monoclinic Cu₂Ru₃O₈ (C2/m) by DFT (PBEsol) => net magnetic moment 0.10 μB per atom
FeCoSn4 (I422), (100) surface, 9.5 Å film by HSE06 hybrid DFT (remark: doubtful: the cells may be in different spin or electronic states, so their differences needn't come from the stated change) => net magnetic moment 0.72 μB per atom
orthorhombic BiMnO₃(001) surface, film 8.1 angstroms in thickness by r2SCAN meta-GGA => net magnetic moment 0.80 μB per atom
monoclinic Sc₂Mn₂Ga₂C(100) surface (C2/m), film 4.3 angstroms in thickness by DFT (PBEsol) => net magnetic moment 0.98 μB per atom